Calculated properties

MoNbSSe3 in P3m1; rVV10; density of states within about 0.2 eV of the Fermi level: 0.496 states/eV per atom
Ag2Cu5 in I4/mmm; rMS-RPBEl; density of states within about 0.2 eV of the Fermi level: 0.292 states/eV per atom
Ti2W in I4/mmm, +1.5% biaxial strain in the (001) plane; LDA; density of states within about 0.2 eV of the Fermi level: 1.785 states/eV per atom; mean Fermi velocity: 2.504 10⁵ m/s
AlHf4N4 in I4/m; HSE; density of states within about 0.2 eV of the Fermi level: 0.358 states/eV per atom
Ti3Co2Ir3 in P-62m, -3.6% uniaxial strain along [0001], other dimensions held; AM05; density of states within about 0.2 eV of the Fermi level: 0.976 states/eV per atom
Sb2Ti5W in P-4m2; HSE (remark: doubtful: the average over energy may be far from the value at the Fermi level itself, and can even change the other way); density of states within about 0.2 eV of the Fermi level: 1.000 states/eV per atom
AuBaGe in P-6m2; SCAN; density of states within about 0.2 eV of the Fermi level: 0.808 states/eV per atom; mean Fermi velocity: 3.717 10⁵ m/s
Ti2AlC MAX phase in P63/mmc; HSE; density of states within about 0.2 eV of the Fermi level: 0.246 states/eV per atom